{"compound": "trigonal HfZr3Ge2N2", "space_group": "P3m1", "method": "HSE06 hybrid DFT", "remark": "doubtful: it includes the strain energy of another functional's geometry", "formation enthalpy [eV per atom]": -1.23}